Calculated properties

a-InGaZnO4 (cooling rate 3 K/ps), O atom (bonded to 1 In, 1 Ga and 1 Zn; 3.04 Å from the defect) at interstitial H (charge -1; as H on metal; nearest metals In at 1.8 Å, Zn at 1.9 Å, Zn at 2.1 Å, Zn at 2.3 Å and In at 3.2 Å) | LAK on r2SCAN geometries (remark: such values missed their lab check; a learned potential made the glass; usually not the lowest form at this charge; includes a lasting rearrangement of the glass) | ¹⁷O C_Q: 4.48 MHz
amorphous In-Ga-Zn oxide (In:Ga:Zn = 1:2:1), O atom (bonded to 1 Ga and 3 Zn; 2.89 Å from the defect) at an O vacancy holding one H (charge +1; as H on metal; the missing O was bonded to 1 In, 1 Ga and 1 Zn; nearest metals Ga at 1.7 Å, Zn at 1.9 Å, In at 2.9 Å, Zn at 3.5 Å and Ga at 3.5 Å) | HSE06 on r2SCAN geometries (remark: such values missed their lab check; a learned potential made the glass; includes a lasting rearrangement of the glass) | ¹⁷O C_Q: 0.96 MHz
amorphous gallium zinc oxide with an atomic Ga:Zn ratio of 1:2, O atom (bonded to 1 Ga and 2 Zn at 1.80 to 1.96 Å), pristine structure from quench run 2 | r2SCAN (remark: such values missed their lab check; a learned potential made the glass) | ¹⁷O C_Q: 5.68 MHz | quadrupolar asymmetry parameter ηQ: 0.66
non-crystalline In–Ga–Zn oxide with [In]:[Ga]:[Zn] = 3:1:2, O atom (bonded to 4 In; 2.89 Å from the defect) at an O vacancy holding two H (charge +2; as one H on metal and a hydroxyl; the missing O was bonded to 2 In, 1 Ga and 1 Zn; nearest metals In at 2.0 Å, In at 2.2 Å, Ga at 2.2 Å, Zn at 2.9 Å and Ga at 3.4 Å) | LAK on r2SCAN geometries (remark: such values missed their lab check; a learned potential made the glass) | ¹⁷O C_Q: 1.77 MHz
amorphous In-Ga-Zn oxide (In:Ga:Zn = 5:1:3), O atom (bonded to 1 In, 1 Ga and 2 Zn; 3.18 Å from the defect) at an O vacancy holding one H (charge +1; as H on metal; the missing O was bonded to 3 In and 1 Ga; nearest metals Ga at 1.8 Å, In at 2.2 Å, In at 2.3 Å, In at 2.3 Å and In at 3.4 Å) | HSE06 on r2SCAN geometries (remark: such values missed their lab check; a learned potential made the glass) | ¹⁷O C_Q: 3.28 MHz
amorphous In-Ga oxide (In:Ga = 1:2), O atom (of a hydroxyl; neighbours Ga at 1.89 Å (which has 5 O), In at 2.22 Å (6 O); H at 0.995 Å; 0.99 Å from the defect) at interstitial H (charge +1; as a hydroxyl; nearest metals Ga at 2.4 Å, Ga at 2.5 Å, In at 2.6 Å, In at 2.9 Å and In at 3.1 Å) | r2SCAN (remark: such values missed their lab check; a learned potential made the glass; the sign means little, as η is near 1) | ¹⁷O C_Q: 4.71 MHz | quadrupolar asymmetry parameter ηQ: 0.89
non-crystalline In–Ga–Zn oxide with [In]:[Ga]:[Zn] = 2:1:1, O atom (bonded to 1 In, 1 Ga and 2 Zn at 1.84 to 2.64 Å), pristine structure from quench run 4 | r2SCAN with semicore states (remark: such values missed their lab check; a learned potential made the glass) | ¹⁷O C_Q: -4.24 MHz
amorphous In-Ga-Zn oxide (In:Ga:Zn = 3:1:1), O atom (bonded to 2 In, 1 Ga and 1 Zn; 2.87 Å from the defect) at an O vacancy (charge 0; the missing O was bonded to 1 In and 2 Ga; nearest metals Ga at 1.6 Å, In at 1.7 Å, Ga at 2.4 Å, Zn at 2.6 Å and In at 3.4 Å) | HSE06 on r2SCAN geometries (remark: such values missed their lab check; a learned potential made the glass) | ¹⁷O C_Q: 3.19 MHz
non-crystalline In–Ga–Zn oxide with [In]:[Ga]:[Zn] = 2:2:1, O atom (bonded to 1 In, 2 Ga and 1 Zn; 3.48 Å from the defect) at interstitial H (charge -1; as H on metal; nearest metals In at 1.8 Å, Ga at 1.9 Å, Zn at 3.3 Å, In at 3.4 Å and In at 3.4 Å) | LAK on r2SCAN geometries (remark: such values missed their lab check; a learned potential made the glass; usually not the lowest form at this charge; includes a lasting rearrangement of the glass) | ¹⁷O C_Q: -2.72 MHz
amorphous indium zinc oxide with an atomic In:Zn ratio of 5:1, O atom (bonded to 4 In at 2.15 to 2.34 Å), pristine structure from quench run 2 | HSE06 on r2SCAN geometries (remark: such values missed their lab check; a learned potential made the glass) | ¹⁷O C_Q: 3.49 MHz
amorphous In-Zn oxide (In:Zn = 1:3), O atom (bonded to 1 In and 3 Zn; 3.68 Å from the defect) at interstitial H (charge -1; as a hydroxyl; nearest metals Zn at 2.0 Å, Zn at 2.2 Å, Zn at 2.6 Å, In at 2.6 Å and Zn at 2.7 Å) | LAK on r2SCAN geometries (remark: such values missed their lab check; a learned potential made the glass; it may ionize in a larger cell; metals trap two of the electrons, and in HSE06 such forms are almost never as stable as charge +1) | ¹⁷O C_Q: 3.01 MHz
amorphous In-Ga-Zn oxide (In:Ga:Zn = 2:1:2), O atom (bonded to 2 Ga and 1 Zn; 3.22 Å from the defect) at an O vacancy holding one H (charge +1; as H on metal; the missing O was bonded to 1 In, 1 Ga and 1 Zn; nearest metals Ga at 1.6 Å, Zn at 2.0 Å, In at 2.4 Å, Zn at 3.5 Å and Zn at 3.7 Å) | LAK on r2SCAN geometries (remark: such values missed their lab check; a learned potential made the glass) | ¹⁷O C_Q: -3.96 MHz
non-crystalline In–Ga–Zn oxide with [In]:[Ga]:[Zn] = 1:3:6, O atom (bonded to 1 In, 1 Ga and 2 Zn at 1.85 to 2.63 Å), pristine structure from quench run 2 | LAK on r2SCAN geometries (remark: such values missed their lab check; a learned potential made the glass) | ¹⁷O C_Q: 2.64 MHz
amorphous Ga-Zn oxide (Ga:Zn = 1:5), O atom (bonded to 1 Ga and 3 Zn at 1.91 to 2.12 Å), defect-free, quenched sample 2 | r2SCAN (remark: such values missed their lab check; a learned potential made the glass) | ¹⁷O C_Q: 2.39 MHz | quadrupolar asymmetry parameter ηQ: 0.68
amorphous In-Ga-Zn oxide (In:Ga:Zn = 1:1:4), O atom (bonded to 3 In and 1 Ga at 2.09 to 2.29 Å), defect-free, quenched sample 1 | LAK on r2SCAN geometries (remark: such values missed their lab check; a learned potential made the glass) | ¹⁷O C_Q: -1.74 MHz
amorphous In-Ga-Zn oxide (In:Ga:Zn = 5:1:6), O atom (bonded to 1 In, 1 Ga and 2 Zn at 1.92 to 2.18 Å), defect-free, quenched sample 3 | r2SCAN with semicore states (remark: such values missed their lab check; a learned potential made the glass) | ¹⁷O C_Q: 1.24 MHz
amorphous In2O3, O atom (bonded to 3 In; 2.93 Å from the defect) at interstitial H (charge +1; as a hydroxyl; nearest metals In at 2.6 Å, In at 2.6 Å, In at 2.9 Å, In at 3.0 Å and In at 3.2 Å) | r2SCAN (remark: such values missed their lab check; a learned potential made the glass) | ¹⁷O C_Q: 4.90 MHz | quadrupolar asymmetry parameter ηQ: 0.42
non-crystalline In–Ga–Zn oxide with [In]:[Ga]:[Zn] = 1:1:2, O atom (bonded to 1 In, 1 Ga and 1 Zn at 1.83 to 2.11 Å), pristine structure from quench run 5 | r2SCAN (remark: such values missed their lab check; a learned potential made the glass) | ¹⁷O C_Q: 4.41 MHz | quadrupolar asymmetry parameter ηQ: 0.33
amorphous indium gallium oxide with an atomic In:Ga ratio of 3:1, O atom (bonded to 2 In and 1 Ga; 2.84 Å from the defect) at interstitial H (charge -1; as H on metal; nearest metals In at 1.9 Å, In at 2.0 Å, Ga at 2.8 Å, Ga at 3.2 Å and In at 3.4 Å) | r2SCAN (remark: such values missed their lab check; a learned potential made the glass; usually not the lowest form at this charge) | ¹⁷O C_Q: 4.90 MHz | quadrupolar asymmetry parameter ηQ: 0.57
amorphous indium gallium oxide with an atomic In:Ga ratio of 1:1, O atom (bonded to 3 In and 1 Ga; 2.71 Å from the defect) at interstitial H (charge -1; as H on metal; nearest metals In at 1.9 Å, In at 2.3 Å, In at 2.7 Å, In at 3.2 Å and Ga at 3.4 Å) | HSE06 on r2SCAN geometries (remark: such values missed their lab check; a learned potential made the glass; usually not the lowest form at this charge) | ¹⁷O C_Q: -2.29 MHz
Ga2O3 in the amorphous phase, O atom (bonded to 3 Ga; 2.44 Å from the defect) at an O vacancy holding one H (charge -1; as H on metal; the missing O was bonded to 4 Ga; nearest metals Ga at 1.9 Å, Ga at 2.1 Å, Ga at 2.2 Å, Ga at 2.3 Å and Ga at 3.2 Å) | LAK on r2SCAN geometries (remark: such values missed their lab check; a learned potential made the glass; metals trap two of the electrons, and in HSE06 such forms are almost never as stable as charge +1) | ¹⁷O C_Q: -3.85 MHz
amorphous In-Ga-Zn oxide (In:Ga:Zn = 1:4:1), O atom (bonded to 1 In and 2 Ga; 2.86 Å from the defect) at an O vacancy holding two H (charge 0; as two H on metals; the missing O was bonded to 1 In and 2 Ga; nearest metals Ga at 2.1 Å, Ga at 2.4 Å, In at 2.5 Å, Ga at 2.9 Å and Ga at 3.3 Å) | LAK on r2SCAN geometries (remark: such values missed their lab check; a learned potential made the glass) | ¹⁷O C_Q: 5.47 MHz
amorphous indium zinc oxide with an atomic In:Zn ratio of 2:1, O atom (bonded to 4 In at 2.14 to 2.28 Å) (the highest in coupling of 3 such), pristine structure from quench run 1 | HSE06 on r2SCAN geometries (remark: such values missed their lab check; a learned potential made the glass) | ¹⁷O C_Q: 3.18 MHz